Calculated properties

Calculations on L12 HfPt3 (space group Pm-3m) with SCAN yield an electronic DOS in a window of about ±0.2 eV centered on the Fermi energy of 0.053 states/eV per atom.